1. ZrRhAl2 (space group P4/mmm), Ga substituting for Al, 1 in 16: DFT-PBEsol substitution energy 0.25 eV
2. CaMgLa2 (space group P4mm), (110) surface, 13.0 Å film: r2SCAN+SOC (remark: doubtful: it includes the strain energy of another functional's geometry) surface energy 0.67 J/m²